Computed values

α-cristobalite SiO₂(101) slab with single (Q3) silanols at a coverage of 4.9 nm⁻², C atom (in a molecule with no bond to the surface; bonded to H and 2 N) of intact adsorbed imidazole, coverage 0.61 per nm² / r²SCAN+rVV10 / C–H bond length: 1.08 Å / d_min(C–N): 1.32 Å / longest C–N bond: 1.35 Å / height above the topmost non-hydrogen atom of the adsorbate-free surface: 1.3 Å